- R-diniobium pentoxide [C2/m, monoclinic]: HSE06 computed band gap 3.73 eV; vs observed: Nb2O5 (phase not stated): band gap = 3.4 eV (n-type)
- Na4Sc3TcO8 [R-3m]: HSE06 computed band gap 1.83 eV
- Chevrel-phase CeMo₆Se₈: r2SCAN computed band gap 0.00 eV
- Rb₂MnP₂S₆ [P2₁/c, monoclinic]: HSE06 computed band gap 3.44 eV
- BaLa₄Si₃O₁₃ [P6₃, hexagonal]: HSE06 computed band gap 6.46 eV
- YCr2S4 [Imma]: HSE06 computed band gap 1.67 eV
- Ca11Re4O24 [I41]: HSE06 computed band gap 0.79 eV
- In₂MoO₆ [P4₂/mnm, tetragonal]: HSE06 computed band gap 2.32 eV
- SmHoNCl₃ [C2/m, monoclinic]: r2SCAN+rVV10 (remark: 4f levels left out) computed band gap 2.32 eV
- Na₄CoPd₃O₈ [C2/m, monoclinic]: HSE06 computed band gap 1.55 eV
- Mg₂InNpO₆ [R3, rhombohedral]: HSE06 computed band gap 3.11 eV
- Li₂CaCrO₄ [I-42m, tetragonal]: r2SCAN+U computed band gap 2.53 eV
- InCrI6 [C2]: HSE06 computed band gap 2.08 eV
- CuZn₂MnSe₄ [I-42m, tetragonal]: HSE06 computed band gap 0.00 eV
- thallium pyrovanadate (Tl₄V₂O₇) [P-3m1, trigonal]: GW (G0W0 from r2SCAN) computed band gap 4.07 eV
- BaHoAgSe₃ [Cmcm, orthorhombic]: HSE06 (remark: 4f levels left out) computed band gap 2.03 eV